DFT results

| Formula | Space group | Case | Theory | Remark | Result |
|---|---|---|---|---|---|
| IrAl | Pm-3m, No. 221 | I bound to the Al vacancy, I with 8 Ir and 6 Al neighbors | r²SCAN+rVV10 on rescaled r²SCAN geometries | not checked against measurements; the real crystal is probably full of vacancies, unlike this ideal one; the small cell strains the interstitial, raising its energy | binding energy of interstitial iodine to the vacancy excluding ZPE (positive for attraction) 7.28 eV; trapping energy of interstitial iodine at the vacancy (positive if trapping is favourable, including r2SCAN zero-point energy) 7.29 eV |
| TiSi | Pnma, No. 62 | I bound to the Ti vacancy, I surrounded by 6 Si and 4 Ti, with matrix Si pushed off the lattice sites | RPBE on rescaled r²SCAN geometries | not checked against measurements; the lowest interstitial has a host atom off its site, which may take a high barrier to reach; in the undisturbed crystal it would dissolve less, bind to vacancies much more strongly and perhaps move faster; the small cell strains the interstitial, raising its energy | binding energy of interstitial iodine to the vacancy excluding ZPE (positive for attraction) 5.06 eV; trapping energy of interstitial iodine at the vacancy (positive if trapping is favourable, including r2SCAN zero-point energy) 5.06 eV |
| RhSi | Pnma, No. 62 | I bound to the Rh vacancy, 5 Rh and 5 Si neighbouring I, after migration of one Si from its own sublattice to that of Rh | r2SCAN | not checked against measurements; the lowest interstitial has a host atom off its site, which may take a high barrier to reach; the small cell strains the interstitial, raising its energy | binding energy of interstitial iodine to the vacancy excluding ZPE (positive for attraction) 2.72 eV; E_bind(I_i–vacancy) incl. ZPE (attraction positive) 2.72 eV |
| TiC | Fm-3m, No. 225 | I bound to the Ti vacancy, I coordinated by 6 C | r²SCAN+rVV10 on rescaled r²SCAN geometries | not checked against measurements; the small cell strains the interstitial, raising its energy; the lone vacancy reconstructs, with host C displaced off the lattice sites | binding energy of interstitial iodine to the vacancy excluding ZPE (positive for attraction) 6.26 eV; trapping energy of interstitial iodine at the vacancy (positive if trapping is favourable, including r2SCAN zero-point energy) 6.28 eV |